Calculated properties

crystal; space group; functional; result
MgScRh₄ intermetallic; #216; DFT (r2SCAN); "density of states within about 0.2 eV of the Fermi level 0.706 states/eV per atom; Drude plasma energy (mean over directions) 4.731 eV; resistivity times mean free path, ρλ (mean over directions) 10.96 10⁻¹⁶ Ω m²"
Sc₃Cu₂Sn₃ intermetallic; #189; AM05; density of states within about 0.2 eV of the Fermi level 0.655 states/eV per atom
Zr₂RuAl₃ intermetallic; #166; DFT (r2SCAN); "density of states within about 0.2 eV of the Fermi level 0.789 states/eV per atom; Drude plasma energy (mean over directions) 3.614 eV; Drude plasma energy (in the basal plane) 3.252 eV; Drude plasma energy (along c) 4.246 eV; resistivity times mean free path, ρλ (mean over directions) 13.29 10⁻¹⁶ Ω m²; resistivity times mean free path, ρλ (in the basal plane) 15.27 10⁻¹⁶ Ω m²"
B2 VRu; -; DFT (r2SCAN); "density of states within about 0.2 eV of the Fermi level 1.535 states/eV per atom; mean Fermi velocity 3.146 10⁵ m/s"